The Ga_Si defect in a sheet of SiS2 (6.25% Ga) was studied in hybrid DFT (HSE06) (remark: doubtful: the run may have ended in a false, metastable or unconverged electronic or spin state), where its valence band maximum below the vacuum level equals 6.89 eV. The (001) surface of BaMgO2 [Pnma] (6.0 Å film) was studied in hybrid DFT (HSE06), where its valence band maximum below the vacuum level equals 5.65 eV. Within DFT-PBEsol, a (100)-oriented surface of tetragonal thallium manganese tin telluride (Tl2MnSnTe4) [I-42m] (4.2 Å film) (remark: not the ground state) is found to have a valence band maximum below the vacuum level of 4.74 eV. a (001)-oriented orthorhombic intermetallic BaCaSn surface [Pnma] (4.8 Å film) was studied in hybrid DFT (HSE06), where its valence band maximum below the vacuum level equals 2.35 eV. Within hybrid DFT (HSE06), a (11-20)-oriented surface of rhombohedral lithium terbium selenide (LiTbSe2) [R-3m] (4.0 Å film) is found to have a valence band maximum below the vacuum level of 6.01 eV. Within DFT-PBEsol, a (11-20)-oriented surface of hexagonal lanthanum scandium oxide (LaScO3) [P-6m2] (11.9 Å film) is found to have a valence band maximum below the vacuum level of 4.89 eV. a (001)-oriented tetragonal ordered CaSe0.8Te0.2 surface [I4/m] (6.0 Å film) was studied in HSE12+SOC, where its valence band maximum below the vacuum level equals 5.48 eV. Within rev-vdW-DF2, the (11-20) surface of RbLi2YCl6 [R-3] (13.0 Å film) is found to have a valence band maximum below the vacuum level of 7.38 eV.